Computed values

| Crystal | Case | Method | Remark | Result |
|---|---|---|---|---|
| H-terminated Si(110) surface, one H atop each top Si atom, after Br substitution of 7.2 H nm⁻² | reaction H(surface) + 1/2 Br2(g) → Br(surface) + 1/2 H2(g), in-plane supercell area: 1.25 nm2 | r²SCAN+rVV10 | this method missed its lab check on metals; a rebuilt layer, which a real surface needn't reach | ΔEr averaged over coverage from 0 to this value -1.24 eV |
| gaseous Sn(vinyl) | name: vinyltin | binary-encounter-Bethe (BEB) theory on Hartree-Fock orbitals with an ωB97M-V threshold | not checked against measurements | total electron-impact ionization cross section Q_ion(50 eV) 9.95 Å²; total electron-impact ionization cross section Q_ion(70 eV) 9.81 Å²; total electron-impact ionization cross section Q_ion(100 eV) 9.02 Å²; total electron-impact ionization cross section Q_ion(200 eV) 6.64 Å²; total electron-impact ionization cross section Q_ion(500 eV) 3.69 Å²; total electron-impact ionization cross section Q_ion(1000 eV) 2.19 Å² |
| shorted FeCAP made of (001)-oriented Pca21 Hf0.5Zr0.5O2 and Mo(110) electrodes | abrupt-interface single-domain slab with 8 cation planes, ordered cation arrangement, -1% equibiaxial strain, film lattice imposed in plane on bcc Mo, zero of polarization at cubic fluorite | RPBE on r²SCAN+rVV10 geometries | not checked against measurements | out-of-plane electric field in the film (negative when opposite to the polarization) 0.0 MV/cm |
| interstitial Hf inside the layer in free-standing monolayer 1T-HfSe2 | - | rev-vdW-DF2 | depends on the cell's size; the same atoms are lower as another defect; not checked against measurements | q = 0 formation energy w.r.t. hcp Hf 1.64 eV; formation energy of the neutral defect under Hf-rich conditions 1.64 eV; formation energy of the neutral defect under Se-rich conditions 5.47 eV |